First-principles data

| Crystal | Space group | Case | Theory | Remark | Result |
|---|---|---|---|---|---|
| HgIn4As4Se | R3m | +1.5% shear strain between [0001] and [1-100] | PET-OMat-S+D3(BJ) (machine-learned potential) | - | energy relative to the unstrained cell 0.350 meV/atom; shear stress 0.274 GPa |
| chalcopyrite copper gallium disulfide | - | -3% axial strain along [110] at fixed cross-section | CHGNet 0.3.0 (machine-learned potential) | - | energy relative to the unstrained cell 4.676 meV/atom; uniaxial stress, positive in tension -2.536 GPa |
| MnFeCo2Ni4 | Pmm2 | (001)-plane biaxial strain: -4.5%, cell clamped out of plane | MEAM (force field) | - | energy relative to the unstrained cell 70.38 meV/atom; mean in-plane stress, positive in tension -24.95 GPa |
| Zr2TiWN4 | C2/m | -1.5% (100) biaxial strain | PET-OMat-S (machine-learned potential) | - | energy relative to the unstrained cell 6.074 meV/atom; mean in-plane stress, positive in tension -5.879 GPa |
| BeHg4Se5 | I-4 | +1.6% (100) biaxial strain | r²SCAN | - | energy relative to the unstrained cell 2.451 meV/atom; mean in-plane stress, positive in tension 0.920 GPa |
| CaAg6Ge2 | P4/mmm | (001)-plane biaxial strain: +2%, cell clamped out of plane | PET-OMat-S (machine-learned potential) | - | energy relative to the unstrained cell 6.314 meV/atom; mean in-plane stress, positive in tension 2.443 GPa |
| Hf4WN4 | I4/m | +3.6% biaxial strain in the (100) plane | r²SCAN | doubtful | energy relative to the unstrained cell 46.98 meV/atom |
| B2 NiMn | Pm-3m | +0.5% (001) biaxial strain | MEAM (force field) | - | energy relative to the unstrained cell -0.487 meV/atom; mean in-plane stress, positive in tension -1.176 GPa |